Simulation summary

Calculations on cubic perovskite BaO3Pa with r2SCAN yield a ρ of 7.64 g/cm³, an energy relative to the most stable decomposition products of 57 meV/atom and an energy of cohesion of 6.84 eV/atom.